Calculated properties

rev-vdW-DF2 run on AlIn2GaSe2S2 (Cm) (remark: doubtful: the cell and its end members may not have kept one structure) finished: energy relative to the composition-weighted average of In3GaSe2S2 and Al3GaSe2S2 in their Cm forms = -11.42 meV atom⁻¹